Computed values

compound  system  theory  remark  result
SiO<sub>2</sub> (amorphous, free surface OH: 1.4 nm⁻²)  etch step (*O)3Si(OH) + HCl(g) → (*O)2SiCl(OH) + *OH (HCl breaking the Si-O back bond), at the silicon atom originally bound to oxygen at 1.62, 1.64, 1.64 and 1.66 Å, with the 1.66 Å bond being cleaved, 1.45 nm² slab model  rev-vdW-DF2//r2SCAN+rVV10  not checked against measurements; one patch of a glass that a learned potential made; one site of one small amorphous model; other bonds change too; the surface is metastable, as it has a lower form  reaction energy ΔE<sub>r</sub> (product relative to isolated reactants) -1.33 eV
amorphous CaMgSi2O6  reaction Si-O + H2O → Si-OH + H-O of one molecule with one Si-O bond, at one 1.91 Å bond picked for a low product, with the attacked Si bonded to 5 O, and the leaving O to 2 Si and 1 Mg at angles of 93° and 138° to the bond  rev-vdW-DF2 on r2SCAN+rVV10 geometries  the same calculation in r2SCAN+rVV10 missed its lab check on reaction energies; a learned potential made the glass; other bonds change too; the search is unsure in glasses with a metal  ΔE<sub>rxn</sub> (vs. free molecule + empty glass, negative = favourable) -0.82 eV
the reaction CH3C(CH2)(CH3)N* → CH3C(CH3)N* + CH2* on Mo(111)  -  rev-vdW-DF2  not checked against measurements  surface reaction energy ΔE, each adsorbate in its own cell -0.10 eV
surface reaction AlH(N(CH<sub>3</sub>)<sub>3</sub>)(ads) → AlH(ads) + N(CH<sub>3</sub>)<sub>3</sub>(ads) on W(110)  -  rev-vdW-DF2  this method puts whole depositions too far uphill  surface reaction energy ΔE, each adsorbate in its own cell 0.47 eV
MoO(NH)(OH)Cl* dissociation to Mo(NH)(OH)Cl* and O* on the Mo/N termination of β-Mo<sub>2</sub>N(001)  -  r2SCAN+rVV10//rev-vdW-DF2  this method puts whole depositions too far uphill  surface reaction energy ΔE, each adsorbate in its own cell 1.00 eV
the reaction Ta(NH2)Br3* → Ta(HBr)(NH)Br2* on N-terminated ε-TaN(10-11)  -  optB88-vdW//rev-vdW-DF2  this method puts whole depositions too far uphill  surface reaction energy ΔE, each adsorbate in its own cell 1.28 eV
CH<sub>3</sub>NH<sub>2</sub>(a) → CH<sub>3</sub>(a) + NH<sub>2</sub>(a) on the iridium (111) surface  -  optB88-vdW//rev-vdW-DF2  not checked against measurements  surface reaction energy ΔE, each adsorbate in its own cell 0.24 eV
the reaction cyclo[C(CH2CH3)(SiCl3)CHCHCHCH]* → cyclo[C(CH2CH3)(SiCl2)CHCHCHCH]* + Cl* on Si-terminated IrSi(011) (axes b < a < c)  -  rev-vdW-DF2  not checked against measurements  surface reaction energy ΔE, each adsorbate in its own cell -1.76 eV